{"formula": "Na2AsS3", "sg": "C2/m, #12", "xc": "r²SCAN", "electron effective mass m_e* along the b direction [mₑ]": 0.67, "m_e* at 13° from [101] [mₑ]": 0.84, "m_e* at 6° from [10−1] [mₑ]": 2.9}